r2SCAN ΔSCF on r2SCAN+rVV10 geometries predicts that a C atom (in C9H16HfN2; bonded to 3 H and N; one of 3 alike) of the adsorbed product of the step O-Hf(C5H5)(NMe2)2* + O → O-Hf(C5H5)(NMe2)(NMeCH2)* + OH (earlier: HfCp(NMe2)3 binds at O-H and loses NMe2 as HNMe2) on monoclinic HfO<sub>2</sub>(-111) hydroxylated to 2.3 bridged and 2.3 terminal OH groups/nm² (coverage 0.76 per nm²) (remark: not checked against measurements; the product may have lower forms) has a BE(C 1s) − BE(C 1s of C bound to 3 H and one N in gas-phase HfCp(NMe2)3) of -0.46 eV, an initial-state shift ΔE<sub>init</sub>(C 1s) relative to C bonded to 3 H and N in a free CpHf(NMe2)3 molecule of 0.59 eV and a final-state contribution to the C 1s core-level shift relative to C bonded to 3 H and N in gas-phase HfCp(NMe2)3 of -1.05 eV. HSE06 at r2SCAN's lattice predicts that the Si–Te complex (Si<sub>Al</sub>–Te<sub>As</sub>) in AlAs (aluminium arsenide) (charge 0, C3v symmetry, local vibrational mode: the 3rd highest of 3, in a phonon gap) (remark: its lab check passed, but had no case like this) has an ω<sub>harm</sub> (64-site cell, 1 k-point) of 248 cm-1.